Simulation summary

r2SCAN+rVV10 with HSE06 band edges gives a NdOCl(001)/BaO(100) junction (remark: 4f levels left out) a barrier height for holes going from the film to the substrate of -3.62 eV and a barrier height for electrons going from the substrate to the film of -0.903 eV.

r2SCAN+rVV10 with HSE06 band edges predicts that a CsAgO(110)/TiS2(0001) junction has a barrier height for holes going from the film to the substrate of -0.391 eV and a barrier height for electrons going from the substrate to the film of 1.73 eV.

r2SCAN+rVV10 with HSE06 band edges predicts that Pbca HfO2(010) on P-3m1 La2O3(01-11) has a barrier height for holes going from the film to the substrate of -0.895 eV and a barrier height for electrons going from the substrate to the film of -0.159 eV.

r2SCAN+rVV10 with HSE06 band edges predicts that Pnma Sb2S3(100) on F-43m GaP(110) has a barrier height for holes going from the film to the substrate of -0.644 eV and a barrier height for electrons going from the substrate to the film of -1.07 eV.

r2SCAN+rVV10 with HSE06 band edges gives an orthorhombic BaTiO3(010)/SrNb2O6(010) junction a barrier height for holes going from the film to the substrate of 0.512 eV and a barrier height for electrons going from the substrate to the film of -0.483 eV.

r2SCAN+rVV10 with HSE06 band edges gives a LiAlSi(110)/MoSe2(0001) junction a barrier height for holes going from the film to the substrate of 1.08 eV and a barrier height for electrons going from the substrate to the film of 0.145 eV.

r2SCAN+rVV10 with HSE06 band edges predicts that I4/mmm Th2N2Te(103) on Fm-3m NaBr(110) has a barrier height for holes going from the film to the substrate of 3.16 eV and a barrier height for electrons going from the substrate to the film of -0.136 eV.

r2SCAN+rVV10 with HSE06 band edges gives a GaP(110)/B6As(10-11) junction a barrier height for holes going from the film to the substrate of 0.750 eV and a barrier height for electrons going from the substrate to the film of -0.429 eV.

r2SCAN+rVV10 with HSE06 band edges predicts that a LiTa3O8(110)/ZnTe(110) junction has a barrier height for holes going from the film to the substrate of -4.27 eV and a barrier height for electrons going from the substrate to the film of -1.40 eV.

r2SCAN+rVV10 with HSE06 band edges predicts that R-3 ZnPdF6(01-12) on R-3m CdCN2(01-12) has a barrier height for holes going from the film to the substrate of -3.06 eV and a barrier height for electrons going from the substrate to the film of -2.75 eV.

r2SCAN+rVV10 with HSE06 band edges predicts that a TaON(100)/4H SiC(11-20) junction has a barrier height for holes going from the film to the substrate of -1.08 eV and a barrier height for electrons going from the substrate to the film of -1.15 eV.

r2SCAN+rVV10 with HSE06 band edges gives an InGaAs2(001) [zincblende (100)]/CrN(100) junction a barrier height for holes going from the film to the substrate of 0.681 eV and a barrier height for electrons going from the substrate to the film of -0.378 eV.

r2SCAN+rVV10 with HSE06 band edges predicts that a SrS(100)/ferroelectric orthorhombic ZrO2(110) junction has a barrier height for holes going from the film to the substrate of 1.39 eV and a barrier height for electrons going from the substrate to the film of -0.699 eV.

r2SCAN+rVV10 with HSE06 band edges predicts that P63/mmc MoS2(0001) on R-3 MgTiO3(0001) has a barrier height for holes going from the film to the substrate of 1.31 eV and a barrier height for electrons going from the substrate to the film of -2.51 eV.

r2SCAN+rVV10 with HSE06 band edges gives a hexagonal BN(0001)/MgGeO3(110) junction a barrier height for holes going from the film to the substrate of 1.31 eV and a barrier height for electrons going from the substrate to the film of 2.24 eV.

r2SCAN+rVV10 with HSE06 band edges predicts that F-43m GaP(110) on I-42d ZnSiAs2(110) has a barrier height for holes going from the film to the substrate of -0.386 eV and a barrier height for electrons going from the substrate to the film of 0.133 eV.

r2SCAN+rVV10 with HSE06 band edges predicts that I-42d AgGaS2(101) on Fd-3m Ge(110) has a barrier height for holes going from the film to the substrate of -1.58 eV and a barrier height for electrons going from the substrate to the film of 0.0193 eV.

r2SCAN+rVV10 with HSE06 band edges predicts that a Ba4Ta2O9(10-10)/InP(110) junction has a barrier height for holes going from the film to the substrate of -1.04 eV and a barrier height for electrons going from the substrate to the film of 3.17 eV.

r2SCAN+rVV10 with HSE06 band edges predicts that a BaMg2P2(0001)/CaCN2(01-12) junction has a barrier height for holes going from the film to the substrate of 2.04 eV and a barrier height for electrons going from the substrate to the film of -1.06 eV.

r2SCAN+rVV10 with HSE06 band edges predicts that Fm-3m KBr(110) on Cmce KO(110), fit 2 has a barrier height for holes going from the film to the substrate of -2.07 eV and a barrier height for electrons going from the substrate to the film of -0.788 eV.

r2SCAN+rVV10 with HSE06 band edges predicts that Fm-3m BaTe(100) on Cmcm CsCuO(100) has a barrier height for holes going from the film to the substrate of -0.324 eV and a barrier height for electrons going from the substrate to the film of -0.467 eV.

r2SCAN+rVV10 with HSE06 band edges gives a Li2CN2(101)/SiO2(100) (I-42d) junction a barrier height for holes going from the film to the substrate of 2.33 eV and a barrier height for electrons going from the substrate to the film of -0.578 eV.

r2SCAN+rVV10 with HSE06 band edges predicts that a MgV2O6(001)/trigonal SiO2(01-11) junction has a barrier height for holes going from the film to the substrate of 0.431 eV and a barrier height for electrons going from the substrate to the film of -3.45 eV.

r2SCAN+rVV10 with HSE06 band edges gives R3m MoS2(0001) on F-43m GaAs(110) a barrier height for holes going from the film to the substrate of -0.491 eV and a barrier height for electrons going from the substrate to the film of -0.386 eV.

r2SCAN+rVV10 with HSE06 band edges gives Pmn21 Ag3PS4(010) on P-421m BaSe3(100) a barrier height for holes going from the film to the substrate of 0.127 eV and a barrier height for electrons going from the substrate to the film of 0.566 eV.

r2SCAN+rVV10 with HSE06 band edges gives F-43m CdTe(100) on Fm-3m MgO(100) a barrier height for holes going from the film to the substrate of 2.44 eV and a barrier height for electrons going from the substrate to the film of -2.96 eV.

r2SCAN+rVV10 with HSE06 band edges predicts that an AlAs(110)/SiGe(110) junction has a barrier height for holes going from the film to the substrate of -0.975 eV and a barrier height for electrons going from the substrate to the film of -0.00297 eV.

r2SCAN+rVV10 with HSE06 band edges gives a MgMoN2(10-12)/tetragonal BaTiO3(100) junction a barrier height for holes going from the film to the substrate of 3.04 eV and a barrier height for electrons going from the substrate to the film of 1.03 eV.

r2SCAN+rVV10 with HSE06 band edges predicts that R-3m RbLuSe2(10-14) on P2/c YTaO4(001) has a barrier height for holes going from the film to the substrate of 2.96 eV and a barrier height for electrons going from the substrate to the film of -0.0170 eV.

r2SCAN+rVV10 with HSE06 band edges gives a GdScO3(001)/ScF3(110) junction (remark: 4f levels left out) a barrier height for holes going from the film to the substrate of 3.40 eV and a barrier height for electrons going from the substrate to the film of 0.894 eV.

r2SCAN+rVV10 with HSE06 band edges predicts that a SrIn2P2(0001)/BaMg2Sb2(0001) junction has a barrier height for holes going from the film to the substrate of 0.374 eV and a barrier height for electrons going from the substrate to the film of 0.211 eV.

r2SCAN+rVV10 with HSE06 band edges predicts that a BAs(110)/Cu2CdSiTe4(110) junction has a barrier height for holes going from the film to the substrate of -0.216 eV and a barrier height for electrons going from the substrate to the film of 0.399 eV.